| formula | space group | case | measured | method | remark | result |
|---|---|---|---|---|---|---|
| Co4 Na1 O8 Y1 | F-43m, #216 | neutral Co vacancy, 28-atom simulation cell | - | PBEsol | - | net magnetic moment of the simulation cell (spin only) 3.002 μ_B; largest local spin magnetic moment μ<sub>spin</sub> 0.521 μ_B |
| Bi1 La1 O6 Sc2 | Pmm2, #25 | - | - | HSE06 | - | computed maximum gap around the Fermi energy 4.382 eV; computed energy gap between occupied and unoccupied states 4.382 eV |
| Bi1 Lu1 O3 | Pnma, #62 | (100)-oriented surface, 6.1 Å thick | - | r2SCAN+D3(BJ) | - | electron affinity (EA) 2.74 eV |
| Bi1 In2 Sr1 | Pmmn, #59 | (001)-oriented surface, 15.2 Å thick | - | r2SCAN+SOC | - | density of states within about 0.2 eV of the Fermi energy 0.409 states/eV per atom |
| Al1 Cu2 Se2 Te1 | Cmc2<sub>1</sub>, #36 | - | - | r2SCAN+D3(BJ) | - | density of states within about 0.4 eV of the Fermi energy 0.527 states/eV per atom |
| LaRh6In5 | Cmmm | neutral In vacancy (site 3 of 3), 36-atom cell | - | PBEsol | - | density of states within about 0.4 eV of the Fermi energy 0.380 states/eV per atom |
| Ti | Im-3m | - | band gap = 0 eV (β (bcc), metallic, no gap) | HSE06 | - | computed band gap 0.00 eV |
| LaFeIn5 | P4/mmm | Pb substituting for In (12-fold site), 1 in 20 | - | r2SCAN | not the ground state | a-axis lattice constant 4.700 angstrom; lattice constant c 7.784 angstrom; mean dopant–neighbour distance over the 12 closest atoms 3.379 angstrom; volume change per atom 0.670 % |
| KTaO<sub>3</sub> (potassium metatantalate) | Cmmm, #65 | neutral Ta vacancy, 40-atom simulation cell | - | HSE06 | - | computed energy gap between occupied and unoccupied states 2.895 eV; net magnetic moment of the simulation cell (spin only) 1 μ_B; largest local spin magnetic moment μ<sub>spin</sub> 0.374 μ_B |
| YSc3Al2N6 | Cm | - | - | HSE06 | - | bulk modulus K 211 GPa |
| Ba3Mg2As4 | C2/m | (010) surface, 6.8 Å film | - | HSE06 | - | electron affinity (EA) 2.98 eV |
| C1 Mn2 Sc2 Si2 | I4/mmm, #139 | (100)-oriented surface, 9.4 Å thick | - | LDA | - | work function 4.13 eV |
| Al4 Ba1 O7 | Pmn2<sub>1</sub>, #31 | Ga atom occupying an Al lattice site (site 2 of 2), x_Ga = 12.5% | - | PBEsol | - | onset energy of strong light absorption (abs. coeff. 10/μm) 5.458 eV; spectral reflectance at 589 nm 8.147 %; refractive index at 589 nm 1.799; extinction coefficient at 589 nm 0.000; refractive index at 193 nm 2.195; extinction coefficient at 193 nm 0.393 |
| Ge1 Pd3 | Pnma, #62 | (010)-oriented surface, 3.9 Å thick | - | r2SCAN+SOC | - | work function 4.46 eV |
| Cs2 H4 Pd1 | I4/mmm, #139 | - | - | r2SCAN | - | E<sub>form</sub> -0.35 eV atom⁻¹ |
| Al2 Cu1 Pt1 Ru2 | P4/mmm, #123 | (110)-oriented surface, 4.3 Å thick | - | r2SCAN+rVV10+SOC | - | work function 4.67 eV |
| In1 Ir2 Nb2 | P4/mbm, #127 | (101)-oriented surface, 9.6 Å thick | - | rev-vdW-DF2 | - | work function 4.25 eV |
| Al4 Pt2 Rh1 Ru1 | P4mm, #99 | - | - | PBEsol | without LO-TO splitting | top zone-centre optical mode 407 1/cm |
| Ba2Mg2As2O | I4/mmm | - | - | HSE06 | - | a-axis lattice constant 4.423 angstrom; lattice constant c 16.87 angstrom; crystal density 4.921 g/cm³; average nearest-neighbor distance 2.557 angstrom; mean As–neighbor distance (8 nearest neighbors) 3.073 angstrom |
| Ag1 Cl6 Rb2 Rh1 | - | film, in (10-10) orientation,, slab thickness of about 12 Å, indexed in the ordered cell, Rb atoms nearest the surface replaced with Na | - | PBEsol | - | ionisation energy 5.61 eV |
| Ba3 Fe1 O6 Sb2 | P-3m1, #164 | (10-10)-oriented surface, 15.0 Å thick | - | vdW-DF | not the ground state | density of states within about 0.2 eV of the Fermi energy 0.375 states/eV per atom; degree of spin polarisation around E<sub>F</sub> -47.74 %; largest local spin magnetic moment μ<sub>spin</sub> 3.628 μ_B |
| ordered Sc<sub>0.875</sub>Ga<sub>0.125</sub>N | C2/m, #12 | neutral Sc vacancy (site 2 of 4), 32-atom supercell, elemental reference states | - | r2SCAN+D3(BJ)-ATM | - | formation energy E<sub>f</sub> 10.34 eV |
| Co1 Mo5 Ta6 | Immm, #71 | (001)-oriented surface, 6.7 Å thick | - | MACE-MPA-0 (machine-learned potential) | - | γ<sub>surf</sub> 2.83 J m⁻² |
| SrZrO<sub>3</sub> (strontium zirconium trioxide) | C2/m, #12 | neutral Zr self-interstitial, 40-atom simulation cell | - | PBEsol | - | largest host-atom relaxation distance 0.292 angstrom |
| Cs1 H1 O1 | Cmc2<sub>1</sub>, #36 | - | - | PBEsol | - | Hill-averaged shear modulus G<sub>H</sub> 11.50 GPa; aggregate Young's modulus Y (VRH) 29.73 GPa; VRH Poisson's ratio 0.293; polycrystalline longitudinal sound velocity 2.878 km s⁻¹; transverse elastic wave velocity in the polycrystal 1.557 km s⁻¹; θ<sub>D</sub> from elastic constants 199.3 K |
| C14 TaCo<sub>2</sub> | P6<sub>3</sub>/mmc, #194 | Mo atom occupying a Ta lattice site, on 1 of 12 sublattice sites | - | PBEsol | - | substitution energy E<sub>sub</sub> 0.62 eV |
| InGa3Se3S | Pm | sheet, 2 layers | - | PBEsol+D3(BJ) | doubtful | electron affinity (EA) 4.03 eV |
| O8 Pb3 Sr5 | Imm2, #44 | - | - | evGW0@PBEsol | - | computed band gap 2.20 eV |
| Co6 Ir1 Ni2 Pt1 | Pm, #6 | - | - | HSE06 | - | E<sub>form</sub> -0.17 eV atom⁻¹ |
| Cu1 Nb3 | P4/nmm, #129 | neutral O interstitial, 32-atom simulation cell | - | r2SCAN | - | density of states within about 0.4 eV of the Fermi energy 0.727 states/eV per atom |
| Pd2 Sb1 Sr1 | Pnma, #62 | (010)-oriented surface, 10.6 Å thick | - | LDA | - | work function 3.50 eV |
| Ba2 Ga1 Pd1 Rh1 | P4/nmm, #129 | - | - | r2SCAN | - | a-axis lattice constant 4.493 angstrom; lattice constant c 14.86 angstrom |